Computed values

- lithium titanium oxide (LiTi2O4) (I4_1/amd), Ag dopant on a Li site, 1/4 substitution: DFT-LDA DOS within ~0.4 eV of EF 0.365 states/eV per atom
- HfWN2 (P-6m2), neutral C interstitial, 36-atom cell: BLYP DOS within ~0.4 eV of EF 0.222 states/eV per atom
- cobalt nickel silicide (CoNi3Si8) (Pmmm), Mn dopant on a Ni site (site 2 of 2), 1/6 substitution: DFT (PBEsol) DOS within ~0.4 eV of EF 0.265 states/eV per atom
- TiW2SnS8 (C2/m): GFN1-xTB (tight binding) DOS within ~0.4 eV of EF 0.579 states/eV per atom, VRH shear modulus G 24.24 GPa, Hill Young's modulus EH 58.34 GPa, highest Γ-point phonon frequency of the simulation cell 377.1 1/cm, ν_VRH 0.203, aggregate compressional wave velocity VP 3.319 km/s
- MnP-type NiSi (Pnma), Ga dopant on a Si site, 1/16 substitution: r2SCAN meta-GGA DOS within ~0.4 eV of EF 0.264 states/eV per atom
- ordered In0.5Ga0.5Sb (Cm), Pb dopant on a Ga site (6-fold site), 1/8 substitution: DFT (PBEsol) DOS within ~0.4 eV of EF 0.401 states/eV per atom
- ordered Ge1.5Si1.5C (P3m1): DFT (PBE) DOS within ~0.4 eV of EF 0.147 states/eV per atom
- tungsten molybdenum nitride (W2MoN3) (P3m1), In dopant on a Mo site (site 2 of 2), 1/8 substitution: r2SCAN meta-GGA DOS within ~0.4 eV of EF 0.589 states/eV per atom
- rock-salt NbC (Fm-3m), Cl dopant on a C site, 25% Cl doping: LAK DOS within ~0.4 eV of EF 0.312 states/eV per atom
- Pt2NiCu9 (P4/mmm), Mn substituting for Cu (site 1 of 4), 11.1% Mn: DFT-LDA DOS within ~0.4 eV of EF 0.426 states/eV per atom, spin polarization ratio near the Fermi energy 2.35 %, net spin magnetic moment per cell 4.082 μB, largest single-site spin moment (m_max) 3.215 μB
- Ag6ZnSn intermetallic (Pmm2), neutral Ag-on-Sn antisite, supercell size: 32 atoms: PBE+D3 DOS within ~0.4 eV of EF 0.289 states/eV per atom
- hafnium niobium carbide (HfNbC2) (R-3m): revTPSS DOS within ~0.4 eV of EF 0.303 states/eV per atom
- WTi4C5 (R-3m), Nb substituting for Ti (site 2 of 2), 25% Nb: DFT (PBEsol) DOS within ~0.4 eV of EF 0.313 states/eV per atom
- zirconium nitride (ZrN) (P6_3/mmc), C dopant on a N site, doped at 1 in 18, biaxially strained by +0.8% in the (0001) plane: LAK DOS within ~0.4 eV of EF 0.245 states/eV per atom
- TiWBSe (P-6m2), I dopant on a Se site (next to 6 W), 1/8 substitution: DFT (PBEsol) DOS within ~0.4 eV of EF 0.438 states/eV per atom
- BeGeAsP (Pm), neutral Ge self-interstitial, supercell size: 32 atoms: DFT (PBE) DOS within ~0.4 eV of EF 0.171 states/eV per atom
- NbSi6C7 (R3m): r2SCAN meta-GGA DOS within ~0.4 eV of EF 0.161 states/eV per atom
- Ti4CN3 (R-3m), neutral missing C atom, supercell size: 32 atoms: DFT (PBE) DOS within ~0.4 eV of EF 0.398 states/eV per atom
- ordered NbWS2.5Se1.5 (P3m1): PBE+D3(BJ) (remark: doubtful) DOS within ~0.4 eV of EF 0.365 states/eV per atom
- TaNb3S4Se4 (P3m1): r2SCAN+D3(BJ)-ATM (remark: doubtful) DOS within ~0.4 eV of EF 0.663 states/eV per atom
- CoPtNi intermetallic (P4/nmm): optB86b-vdW DOS within ~0.4 eV of EF 1.290 states/eV per atom, spin polarization ratio near the Fermi energy -52.01 %, largest single-site spin moment (m_max) 1.748 μB
- Ta2Nb13C6N9 (Cm), far pair: r2SCAN meta-GGA DOS within ~0.4 eV of EF 0.430 states/eV per atom, pair binding energy (negative = bound) 0.013 eV
- ordered Ta0.5Nb0.5W3Si3Ge (Fmm2): DFT (PBEsol) DOS within ~0.4 eV of EF 0.595 states/eV per atom, TaW3Si3Ge–NbW3Si3Ge mixing energy (Pmm2 endmembers as reference) -0.138 meV atom⁻¹
- MgCd5 intermetallic (P-62m): DFT (PBEsol) DOS within ~0.4 eV of EF 0.270 states/eV per atom, free-carrier plasma energy averaged over all directions 6.493 eV, ωp (basal plane) 5.853 eV, intraband plasma energy for polarisation parallel to the c axis 7.613 eV, direction-averaged ρλ 14.28 10⁻¹⁶ Ω m², ρλ figure of merit for basal-plane transport 16.58 10⁻¹⁶ Ω m²
- TiHfCN (I-4m2), Bi substituting for Ti, 1 in 8: DFT (PBEsol) DOS within ~0.4 eV of EF 0.267 states/eV per atom
- hafnium niobium aluminum carbide (HfNbAlC) (P-3m1): DFT (PBEsol) DOS within ~0.4 eV of EF 0.344 states/eV per atom
- FePtNi6 intermetallic (P4/mmm): DFT (PBEsol) DOS within ~0.4 eV of EF 1.161 states/eV per atom, spin polarization ratio near the Fermi energy -53.04 %, largest single-site spin moment (m_max) 2.833 μB
- tantalum selenide (TaSe2), neutral missing Ta atom in a sheet, supercell size: 36 atoms: r2SCAN meta-GGA DOS within ~0.4 eV of EF 0.405 states/eV per atom
- hafnium gallium antimonide (Hf2GaSb3) (P-4m2), W dopant on a Hf site, 25% W doping: SCAN DOS within ~0.4 eV of EF 0.362 states/eV per atom
- Ni2PtFe3 intermetallic (C2/m): DFT (PBE) DOS within ~0.4 eV of EF 0.994 states/eV per atom, spin polarization ratio near the Fermi energy -53.68 %, largest single-site spin moment (m_max) 2.716 μB, NiFe–PtFe mixing energy (R-3m endmembers as reference) -20.46 meV atom⁻¹
- LaPd5 intermetallic (P6/mmm), neutral missing Pd atom (8-fold site), supercell size: 36 atoms: DFT (PBEsol) DOS within ~0.4 eV of EF 0.717 states/eV per atom
- AgCuIn4 (Cmme): optB88-vdW DOS within ~0.4 eV of EF 0.353 states/eV per atom